Formula & Space group & Method & Volume [Å^3/atom] \\
\hline
SnS$_{2}$ & R-3m, no. 166 & r2SCAN+rVV10 & 23 \\